When Br replacing S (site 2 of 3) in PtTa2S6 in C2/m (1 in 18) is calculated with DFT (r2SCAN), the electronic DOS in a window of about ±0.4 eV centered on the Fermi energy is 0.134 states/eV per atom. When a neutral Ta vacancy in TaNb2Rh3 in P4/mmm (24-atom cell) is calculated with hybrid DFT (HSE06), the electronic DOS in a window of about ±0.4 eV centered on the Fermi energy is 0.597 states/eV per atom. We ran BLYP on LaRhNiGa2 in P4/nmm and found that its electronic DOS in a window of about ±0.4 eV centered on the Fermi energy is 0.606 states/eV per atom. When Pt7Cu in Fm-3m is calculated with AM05, the electronic DOS in a window of about ±0.4 eV centered on the Fermi energy is 1.206 states/eV per atom. We ran DFT (r2SCAN) on YNi12 in I4/mmm and found that its electronic DOS in a window of about ±0.4 eV centered on the Fermi energy is 1.173 states/eV per atom, its spin polarization P close to the Fermi level is -70.09 % and its largest local magnetic moment (spin contribution) is 0.724 μ_B. When a substitutional Ti dopant (14-fold site) in W in Pm-3n (3.12% Ti) is calculated with HSE03, the electronic DOS in a window of about ±0.4 eV centered on the Fermi energy is 0.360 states/eV per atom. When Li replacing Au in Sc5Co2Au in Fmmm (1 in 4) is calculated with optPBE-vdW, the electronic DOS in a window of about ±0.4 eV centered on the Fermi energy is 1.067 states/eV per atom. We ran AM05 on AlB2-type HfB2 in P6/mmm and found that its electronic DOS in a window of about ±0.4 eV centered on the Fermi energy is 0.095 states/eV per atom. When Hf2Zr5TaN8 in P1 is calculated with hybrid DFT (HSE06), the electronic DOS in a window of about ±0.4 eV centered on the Fermi energy is 0.211 states/eV per atom. When a neutral Si-on-Al antisite in LaAl2Si2 in I4/mmm (45-atom cell) is calculated with WC, the electronic DOS in a window of about ±0.4 eV centered on the Fermi energy is 0.536 states/eV per atom. When a neutral Al-on-Cu antisite (next to 4 Al, 6 Cu and 2 Ti) in TiCu2Al in P2/m (36-atom cell) is calculated with DFT-PBEsol, the electronic DOS in a window of about ±0.4 eV centered on the Fermi energy is 0.799 states/eV per atom. We ran r²SCAN+rVV10 on a neutral Sc vacancy (site 2 of 2) in Mg3Sc6O in R-3m (40-atom cell) and found that its electronic DOS in a window of about ±0.4 eV centered on the Fermi energy is 1.152 states/eV per atom. We ran DFT (r2SCAN) on Pb replacing Ga in Ti2ZnGa in P4/mmm (1 in 8) and found that its electronic DOS in a window of about ±0.4 eV centered on the Fermi energy is 0.801 states/eV per atom. We ran HISS on Br replacing Te in Co2AuTe4 in I41/amd (1 in 16) and found that its electronic DOS in a window of about ±0.4 eV centered on the Fermi energy is 0.204 states/eV per atom. When FeCoSi in Pnma is calculated with HISS, the electronic DOS in a window of about ±0.4 eV centered on the Fermi energy is 0.225 states/eV per atom, the spin polarization P close to the Fermi level is -9.39 % and the largest local magnetic moment (spin contribution) is 3.010 μ_B. We ran DFT (LDA) on a neutral Te vacancy (site 1 of 3) in Hf2TiTe6 in P-3m1 (36-atom cell) and found that its electronic DOS in a window of about ±0.4 eV centered on the Fermi energy is 0.472 states/eV per atom. When a neutral Cu vacancy (site 1 of 2) in SrCu3O4 in P4/mmm (32-atom cell) is calculated with DFT (r2SCAN), the electronic DOS in a window of about ±0.4 eV centered on the Fermi energy is 0.285 states/eV per atom, the spin polarization P close to the Fermi level is 9.93 % and the largest local magnetic moment (spin contribution) is 0.482 μ_B. We ran DFT (r2SCAN) on a neutral Zn vacancy defect in Sr4Zn in Pm-3m (35-atom cell) and found that its electronic DOS in a window of about ±0.4 eV centered on the Fermi energy is 1.251 states/eV per atom. We ran r²SCAN+SOC on W replacing Ta in a sheet of PtTa2Se6 (1 in 6) and found that its electronic DOS in a window of about ±0.4 eV centered on the Fermi energy is 0.182 states/eV per atom. We ran DFT (r2SCAN) on AlB2-type MgB2 in P6/mmm and found that its electronic DOS in a window of about ±0.4 eV centered on the Fermi energy is 0.214 states/eV per atom. When Pd5Au2Cu in I4/mmm is calculated with rev-vdW-DF2, the electronic DOS in a window of about ±0.4 eV centered on the Fermi energy is 1.111 states/eV per atom. We ran PBEsol+SOC on ζ′-Au5Sn and found that its electronic DOS in a window of about ±0.4 eV centered on the Fermi energy is 0.291 states/eV per atom. We ran BEEF-vdW on Co replacing Rh (next to 8 Al and 6 Rh) in Rh4CuAl3 in Pmmm (1 in 16) and found that its electronic DOS in a window of about ±0.4 eV centered on the Fermi energy is 0.420 states/eV per atom. When a neutral O interstitial in Hf3V2Se9Te in P3m1 (45-atom cell) is calculated with rVV10 (remark: doubtful), the electronic DOS in a window of about ±0.4 eV centered on the Fermi energy is 0.454 states/eV per atom, the spin polarization P close to the Fermi level is 61.55 % and the net magnetic moment of the simulation cell (spin only) is 7.004 μ_B.